First-principles data

Sc3CoGa5 [P-62m]; r2SCAN; absorption cross section per unit volume of a small sphere in water from 400 to 700 nm 12 μm²/μm³; absorption cross section per unit volume of a small sphere in water from 700 to 1350 nm 4.9 μm²/μm³
NbNi9Sn2 [P4/mmm]; r2SCAN; absorption cross section per unit volume of a small sphere in water from 400 to 700 nm 14 μm²/μm³; absorption cross section per unit volume of a small sphere in water from 700 to 1350 nm 2.9 μm²/μm³